An O atom (bonded to 2 Ga and 1 Zn at 1.83 to 2.03 Å) in low-density a-InGaZnO₄ (ρ = 5.24 g/cm³) (quenched sample no. 4, free of defects) was studied in LAK on r2SCAN geometries (remark: such values missed their lab check; a learned potential made the glass; the sign means little, as η is near 1), where its quadrupole coupling C_Q of ¹⁷O equals -3.72 MHz.
Within r2SCAN+rVV10, the reaction H(g) + NH2* → NH* + H2(g) (abstraction by a radical) at a surface C atom on (0001̄) surface of 4H-SiC with H adsorbed on the remaining sites (H on an adjacent C atom, 0.98 nm² surface cell) (remark: its k-points omit Γ, so the gap may be too wide) is found to have a highest occupied level of the slab (before the step, relative to vacuum) of -4.28 eV, a lowest unoccupied level of the slab (before the step, relative to vacuum) of -1.08 eV, a highest occupied level of the slab (after the step, with any gaseous product gone, relative to vacuum) of -4.59 eV and a lowest unoccupied level of the slab (after the step, with any gaseous product gone, relative to vacuum) of -2.78 eV.
three-coordinated Si defect (2 × Si, 1 × O neighbors) near the interface of Si(001) with a SiO₂/HfO₂ stack, SiO₂ next to the Si (0.6 Å into the Si from interface 1, the upper (001) face of Si against SiO2, total charge 0, reaction: Si• + HCl → Si-Cl + H) was studied in HSE06 hybrid DFT (remark: one path at one site in one model; the released atom ends up bonded, not free; not checked against measurements), where its forward barrier equals 0.53 eV.
the gas-phase ion-pair formation e⁻ + InH(NMe3) → InH⁻ + NMe3⁺ + e⁻ was studied in r2SCAN-D4//ωB97X-D3(BJ) (remark: not checked against measurements), where its thermochemical threshold energy at 0 K equals 7.58 eV.
Within PBEsol on HSE06 geometries, vanadium on a lattice site in Si (charge 0, spin 1/2, about D2d symmetry, nucleus: Si with 4 Si at 2.35 to 2.36 Å, 3.88 Å from the atom with the most spin, mean of 8 alike) (remark: the ground state is unsure; not a gapped ground state in this method; sensitive to the k-mesh; the isotropic part lacks core polarization) is found to have an isotropic ²⁹Si hyperfine coupling a of -27.2 MHz and an axial ²⁹Si hyperfine coupling b (A∥ = a + 2b) of 0.41 MHz.
Within harmonic transition-state theory on RPBE//rev-vdW-DF2, the surface reaction Al(CH₃)₃* + RhF₆* ⟶ Al(CH₃)₃F* + RhF₅* on the Al/Rh-terminated RhAl(110) slab (remark: further bonds break past the saddle) is found to have a log10 of the backward rate constant in s⁻¹ (300 °C, per site at unit coverages) of -18.1.
Within DFT (PBEsol), vanadium on the In site in InP (charge q = 0, 2S = 2) is found to have an on-site force constant of V (in any direction) of 11.8 eV/Å².
Within PBEsol + a Boltzmann size-effect model, AuCu3-type LaSn₃ (monocrystalline, zero surface specularity, mean over crystallographic orientations) (remark: not checked against measurements; its bulk resistivity comes from a calculation that missed its lab check; the lattice has imaginary phonons at 295 K in one or more functionals) is found to have a thin-film resistivity at 295 K (5 nm thick) of 28.5 μΩ cm, a thin-film resistivity at 295 K (10 nm thick) of 23.7 μΩ cm, a thin-film resistivity at 295 K (20 nm thick) of 21.3 μΩ cm and a thin-film resistivity at 295 K (50 nm thick) of 20.0 μΩ cm.
dissociative electron ionisation of an isolated VO(NH₂)₃ molecule into VO(NH₂)₂⁺, neutral NH₂ and 2 outgoing electrons was studied in PBE0-D3(BJ)//ωB97X-D3(BJ) (remark: not checked against measurements), where its thermochemical threshold energy at 0 K equals 10.88 eV.
O diffusion in bulk hcp Ru was studied in RPBE (remark: the same calculation in r2SCAN missed its lab check), where its migration barrier of the interstitial O equals 0.99 eV.
Within HISS, interstitial O in amorphous In-Ga-Zn oxide (In:Ga:Zn = 1:1:4) (remark: a learned potential made the glass; not checked against measurements, and a related check on crystals missed) is found to have a standard deviation over sites of the transition level (0/-2) of 0.31 eV and a standard deviation over sites of the transition level above valence band (0/-2) of 0.29 eV.
Within r2SCAN with HSE06 band edges + a polaron self-interaction correction, Hf_Ga in Al₇GaN₈ [Cm] (chemically ordered alloy) (remark: spin-orbit coupling matters here, and is left out; less sure for a partly filled d or f shell; the host's gap may be too narrow; this method missed its lab check) is found to have a transition level above valence band (+1/0) of 4.58 eV and a transition level below conduction band (+1/0) of 0.65 eV.
Within r2SCAN+rVV10, Ce-doped polar orthorhombic HfO₂ (Pca2₁) with Ce on 6.25% of cation sites ((111) film, -3% biaxial strain, Hf₃₀Ce₂O₆₄ SQS cell, homogeneous polarization switching with polar and spacer layers interchanged) is found to have a volume per cation site (at the transition state) of 33.39 Å³ and a calculated band gap (at the transition state) of 2.6 eV.
Within PBE0-D3(BJ)/SMD//B3LYP-D4 with no outer waters and a literature proton hydration energy, [SbCl(OH)₅]⁻(aq) + Cl⁻(aq) + H⁺(aq) ⇌ [SbCl₂(OH)₄]⁻(aq) + H₂O (remark: not checked against measurements, and ωB97M-V/SMD's mean absolute error on binding constants is 8.1 log units) is found to have a log10 of the equilibrium constant at 25 °C of 8.6.
Within HSE06-D3(BJ)//r2SCAN+rVV10, the reaction [C4H11O2Si]* + Mo(CO)6 → [C4H11O2Si]Mo(CO)5* + CO at a full inhibitor layer of butyltrihydroxysilane (bound by Si(nBu)(OH)3 + H* → SiC4H11O2* + H2O; 2.8 per nm²) on amorphous SiO₂ with 4.1×10¹⁴ OH/cm² (simulation cell cross-section 1.45 nm²) (remark: not checked against measurements; one patch of a glass that a learned potential made; the slab has a lower form) is found to have a reaction energy (from the separated reactants to the adsorbed products) of 0.38 eV.
Within HSE06 ΔSCF on r2SCAN geometries, a Zn atom (neighbours O at 1.85, 1.96, 1.98 and 2.33 Å; nearest metal In at 2.70 Å; 2.7 Å from the defect) at an O vacancy (charge +2; the missing O was bonded to 3 In and 1 Zn; nearest metals In at 2.4 Å, In at 2.5 Å, Zn at 2.7 Å, In at 2.9 Å and Zn at 3.1 Å) in amorphous phase of In-Ga-Zn-O with 5:1:6 cation stoichiometry (remark: not checked against measurements; a learned potential made the glass; without the cell's charged background, about 0.2 eV higher per unit of positive charge) is found to have a core-level Zn 2p binding-energy shift (relative to its element's mean in the defect-free film) of 0.69 eV.
Within transition-state theory on RPBE with r2SCAN+rVV10's prefactor, a single Cu adatom on Mo(110) with Pd in a quarter of its top layer (remark: not checked against measurements; the added element's arrangement is assumed) is found to have a rate per path of hopping in the easiest direction (25 °C) of 650000 s⁻¹, a rate per path of hopping in the easiest direction (100 °C) of 1.3e+07 s⁻¹, a rate per path of hopping in the easiest direction (250 °C) of 4e+08 s⁻¹ and a rate per path of hopping in the easiest direction (400 °C) of 2.7e+09 s⁻¹.
A C atom (in C4F4; bonded to F and C, and to Ni and Al of the surface) of reacted hexafluorobutadiene (split into 2 × F (on Al) and C4F4 (on Al and Ni)) on bare, unpassivated (110) NiAl (adsorbate coverage of 1.08 per nm²) was studied in PBEsol ΔSCF on r2SCAN+rVV10 geometries (remark: its lab check passed, but had no case like this; other products may be lower), where its core-level C 1s binding energy (from the Fermi level, calibrated to one measured line) equals 285.66 eV.
the gas-phase dissociative ionization e⁻ + Me2NNH2 → CH3NNH2 + CH3⁺ + 2 e⁻ (parent molecule: 1,1-dimethylhydrazine) was studied in B2GP-PLYP-D3(BJ)//ωB97X-D3(BJ) (remark: this method's mean absolute error is over its lab check's limit), where its thermochemical threshold energy at 0 K equals 12.37 eV.
Within rev-vdW-DF2, Al(CH₂CHCH₂)(N(CH₃)₂) on IrAl(110) terminated by both Al and Ir is found to have a shortest bond from adsorbate Al to surface Ir of 2.47 Å, a shortest bond from adsorbate Al to surface Al of 2.71 Å, a shortest bond from adsorbate C to surface Ir of 2.19 Å, a shortest bond from adsorbate N to surface Al of 2.12 Å, a longest C-C bond length within the adsorbate of 1.52 Å and a Al-C bond length within the adsorbate of 2.07 Å.
SiH₂ on the (111) surface of iridium was studied in rev-vdW-DF2, where its shortest bond from adsorbate Si to surface Ir equals 2.38 Å and its Si-H bond length within the adsorbate equals 1.50 Å.
Within LAK on r2SCAN geometries, an O atom (bonded to 2 In and 2 Zn at 1.99 to 2.23 Å) (the lower in coupling of 2 such) in amorphous In-Zn oxide (In:Zn = 1:2) (defect-free, quenched sample 1) (remark: such values missed their lab check; a learned potential made the glass) is found to have a quadrupole coupling C_Q of ¹⁷O of -1.79 MHz.
a free-standing (001) slab of antipolar orthorhombic (Pbca) HfO₂ with 6 cation layers (orientation referred to a 10.0 Å × 5.2 Å × 5.0 Å cell, in-plane strain εxx = εyy = -1.5%, uncovered faces) was studied in r2SCAN+rVV10 (remark: not checked against measurements), where its effective coordination number in cation layer 1 (counted from the surface, mean of both faces) equals 5.6, its effective coordination number in cation layer 2 (counted from the surface, mean of both faces) equals 6.7 and its effective coordination number in cation layer 3 (counted from the surface, mean of both faces) equals 6.8.
Within rev-vdW-DF2, CF₂O on the (111) surface of copper is found to have a O-C bond length within the adsorbate of 1.18 Å and a C-F bond length within the adsorbate of 1.33 Å.
Within ωB97M-V/C-PCM//B3LYP-D4, the aqueous reaction SiF2(GeH3)2 + H2O → SiF2(OH)(GeH3) + GeH4 (undissociated molecules at 1 mol/L in pure water, no explicit solvent) (remark: checked against only a few measurements) is found to have a Gibbs energy of reaction at 25 °C of -119.4 kJ/mol.
the gas-phase reaction MoOF4 + SiF(OH)(OSiH3)2 → MoO(OSiF(OSiH3)2)F3 + HF (second reactant: a molecular model of a silanol beside a fluoride; surface modeled: silica) was studied in transition-state theory with Eckart tunneling on ωB97M-V//ωB97X-D3(BJ) (ωB97X-V for some structures) (remark: not checked against measurements), where its log10 of the reaction probability per collision (100 °C, high-pressure limit) equals -8.7, its log10 of the reaction probability per collision (200 °C, high-pressure limit) equals -8.4, its log10 of the reaction probability per collision (300 °C, high-pressure limit) equals -8.1 and its log10 of the reaction probability per collision (400 °C, high-pressure limit) equals -7.9.
one silver atom on a suspended hexagonal BN single layer with one boron monovacancy (transition state for permeation through the layer) was studied in r2SCAN+rVV10, where its distance from the sheet's mid-plane equals 0.01 Å, its Bader charge of Ag equals 0.92 e, its Hirshfeld moment of Ag equals 0.00 μB, its net spin moment equals 0 μB, its shortest Ag-N distance equals 1.93 Å and its shortest Ag-B distance equals 2.31 Å.
An In atom (neighbours O at 2.00, 2.01, 2.13, 2.14 and 2.55 Å; nearest metal Ga at 3.24 Å; 3.0 Å from the defect) at an O vacancy (charge +2; the missing O was bonded to 4 In; nearest metals In at 2.3 Å, In at 2.3 Å, In at 2.5 Å, In at 3.0 Å and In at 3.2 Å) in amorphous In-Ga oxide (In:Ga = 3:1) was studied in LAK ΔSCF on r2SCAN geometries (remark: not checked against measurements; a learned potential made the glass; includes a lasting rearrangement of the glass; without the cell's charged background, about 0.2 eV higher per unit of positive charge), where its core-level In 3d binding-energy shift (relative to its element's mean in the defect-free film) equals 0.34 eV.
Within r2SCAN with HSE06 band edges, Tiᵢ in LiNbO3-type LiO₃Ta (each chemical potential set to the energy per atom of the pure element) (remark: a lower state may be missing; the guest may have taken a host atom's site; not checked against measurements) is found to have a formation energy with Fermi level in mid gap of -5.71 eV and a most stable charge with Fermi level in mid gap of 4 e.
Within BEEF-vdW on rescaled rev-vdW-DF2 geometries, outward diffusion of N at the Rh(111) surface (the most weakly bound atom of an adsorbed layer of 5.3 N atoms/nm² (3 per cell), with the others left on the surface, from its most stable site up to 2.15 Å deep to that on the surface) (remark: not checked against measurements) is found to have an overall barrier (without zero-point energy) of 0.51 eV.
Within RPBE//rev-vdW-DF2, the breakup of surface-bound CH₂OH into an adsorbed HCHO fragment and one hydrogen adatom on the scandium/silicon-terminated (010) face of ScSi (c the shortest axis, b the longest) is found to have an activation barrier from the adsorbed reactant of 0.76 eV.
Within LAK + Landauer transport, the Σ7 (111) twist grain boundary in fcc Au (remark: the same calculation in r2SCAN missed its lab check) is found to have a specific resistance of 0.115 fΩ m², a mean electron reflection probability of 8.87 % and a Landauer conductance per area of 0.7742 ×10¹⁵ S/m².